crystal; space group; system; theory; remark; result
K3Sr16Sm5As2S22; Immm; -; r2SCAN+rVV10; 4f moments left out; total magnetic moment per atom 0.00 μB/atom
Mg2ScO2(BO3); No. 10; -; hybrid DFT (HSE06); -; calculated band gap 5.18 eV
Rb2KVSe3S; No. 62; -; r2SCAN+rVV10; -; total magnetic moment per atom 0.00 μB/atom
Li5Mo7N12; No. 12; -; DFT (r2SCAN); -; "density 6.39 g cm⁻³; E_coh per atom 5.11 eV/atom; total density of states (TDOS) at E_F 0.299 per eV per atom"
Pd5Tl3; No. 51; -; revTPSS; -; total magnetic moment per atom 0.00 μB/atom
Sm2Pt3Ge5(010) slab; No. 72; -; DFT (r2SCAN); -; E_surf 1.05 J m-2
YMg3(AsO4)(SO4)3; No. 115; -; DFT (r2SCAN); -; "modulus of rigidity (G) 52 GPa; elastic modulus 135 GPa"
ThSi; Cmcm; (150) surface; r2SCAN+rVV10; -; E_surf 1.49 J m-2